## rhombohedral Ca₃NiMnO₆ in #167, (112̄0)-plane biaxial strain: -3.6%
HSE06 results
remark: not the ground state
net magnetization: 0.5 Bohr magnetons per atom

## Mn5In2Al in I4/mmm
r2SCAN-L results
net magnetization: 1.3 Bohr magnetons per atom

## tetragonal CaCoSb₂ in #129
LDA results
net magnetization: 0.1 Bohr magnetons per atom

## orthorhombic Ba₄MnCuSi₆ in #42
r2SCAN results
remark: not the ground state
net magnetization: 0.4 Bohr magnetons per atom

## cubic K₂BiRuO₆ in #225, keeping the K₂NbRuO₆ lattice
r2SCAN-L results
remark: doubtful: the cell isn't fully relaxed
net magnetization: 0.3 Bohr magnetons per atom

## orthorhombic Mn₂Fe₂CoNi₃ in #69
PBEsol results
remark: doubtful: the cells may differ in a second way, such as a distortion that only some of them made, so their differences needn't come from the stated change
net magnetization: 0.0 Bohr magnetons per atom

## rhombohedral Fe₄C₃O in #166
r2SCAN results
net magnetization: 0.9 Bohr magnetons per atom

## orthorhombic K₃ScCo₂O₆ in #58
r2SCAN results
net magnetization: 0.0 Bohr magnetons per atom

## orthorhombic PbVS₃ in #36, spins antiparallel between neighbouring (001) planes
PBEsol+SOC results
net magnetization: 0.0 Bohr magnetons per atom

## hexagonal TaWMo₂Co₁₂ in #187, (0001)-plane biaxial strain: +2%
PBEsol results
net magnetization: 0.2 Bohr magnetons per atom

## Fe4Co2PdNi in P4mm, at 2 GPa
LDA results
net magnetization: 1.9 Bohr magnetons per atom

## Ni3In in P63/mmc, +4.5% biaxial strain in the (0001) plane, other dimensions held
PBEsol results
net magnetization: 0.1 Bohr magnetons per atom

## cubic UPt₄Cd in #216
MS1 results
remark: not the ground state
net magnetization: 0.3 Bohr magnetons per atom

## cubic MnZn₁₂ in #204
PBEsol results
net magnetization: 0.2 Bohr magnetons per atom

## NbCr2Se5S in Cm, -0.5% uniaxial strain along [010]
r2SCAN+rVV10 results
net magnetization: 0.6 Bohr magnetons per atom

## MgMn4S3Se2 in R3m, on the lattice of MgCd4S3Se2
HSE12 results
net magnetization: 2.0 Bohr magnetons per atom